Simulation summary

| formula | system | theory | remark | zero-point energy E$_{ZP}$ [eV] |
|---|---|---|---|---|
| gaseous ZrCl3(OEt) | name: trichloro(ethoxo)zirconium | ωB97X-D3(BJ) | - | 2.029 |
| gaseous InCl2(NC4H8)⁺ | doublet, cation of: dichloro(pyrrolidino)indium | ωB97X-D3(BJ) | the ion is at best metastable | 3.280 |